DFT results

BaMg2Al2N4 (barium magnesium aluminum nitride) (Cm, monoclinic) was studied in r2SCAN, where its modulus of rigidity equals 94.4 GPa, its Young's modulus equals 230 GPa, its Poisson ratio equals 0.22, its ρ_calc equals 4.25 g/cm3, its bulk modulus (K) equals 136 GPa and its universal anisotropy equals 0.15.